First-principles data

PBEsol run on IrCu3 (C2/m), +1% biaxial strain in the (001) plane finished: V/N = 12.3 Å^3/atom
GFN1-xTB (tight binding) run on open-framework Si (Si24), +1.6% uniaxial strain along [001], other dimensions held finished: reciprocal of the direction-averaged inverse hole effective mass = 0.451 m_e, strain energy per atom = 2.101 meV/atom, longitudinal stress in uniaxial tension (+) or compression (−) = 1.738 GPa [lab value: unstrained Si (Fd-3m): hole mass 0.537 m_e]
HSE06+BSE run on triclinic C6H16Ga2Cl4N2 (P-1, No. 2), on the lattice of C6H16Al2Cl4N2 finished: E_B of the lowest-lying direct exciton = 1.860 eV, lowest optically allowed excitonic transition energy = 4.918 eV, RI at 589 nm (incl. excitons) = 1.744
PBEsol+D3(BJ) run on orthorhombic BaPb3O4 (Cmmm, No. 65) (remark: doubtful: it includes the strain energy of another functional's geometry) finished: E_f = -1.50 eV/atom